Simulation summary

DFT (PBE) run on ordered Rb0.5K0.5Cl (space group P4/mmm), -2.4% uniaxial strain along [001], other dimensions held finished: E_strain = 2.725 meV atom⁻¹, σ (uniaxial, tension positive) = -1.102 GPa
DFT (PBE) run on HgZnO2 (space group Cmmm), +1.2% uniaxial strain along [100] finished: E_strain = 0.413 meV atom⁻¹, σ (uniaxial, tension positive) = 0.773 GPa
PET-MAD-S 1.6 (machine-learned potential) run on InAlAsSb (space group Pmm2), +1.2% biaxial strain in the (001) plane finished: E_strain = 1.874 meV atom⁻¹, mean in-plane stress σ∥ (positive = tensile) = 0.865 GPa
PET-OMAD-S+D3(BJ) (machine-learned potential) run on 4H-SiC, +1.5% biaxial strain in the (0001) plane finished: E_strain = 8.226 meV atom⁻¹, mean in-plane stress σ∥ (positive = tensile) = 8.376 GPa
DFT (PBEsol) run on ordered Cd0.25Hg0.5Zn0.25S (space group Cm), +1.5% shear strain between [010] and [100] finished: E_strain = 0.272 meV atom⁻¹, τ = 0.212 GPa
MACE-MPA-0 (machine-learned potential) run on Hf2TiCrN4 (space group P2/m), +1.5% biaxial strain in the (100) plane finished: E_strain = 5.734 meV atom⁻¹, mean in-plane stress σ∥ (positive = tensile) = 5.838 GPa
PBE+D3 run on beta-Si3N4, +0.8% biaxial strain in the (0001) plane finished: E_strain = 2.279 meV atom⁻¹, mean in-plane stress σ∥ (positive = tensile) = 4.288 GPa
PET-OMat-S (machine-learned potential) run on Fe2CoNi (space group P4/mmm), -2.25% biaxial strain in the (001) plane finished: E_strain = 5.558 meV atom⁻¹, mean in-plane stress σ∥ (positive = tensile) = -2.723 GPa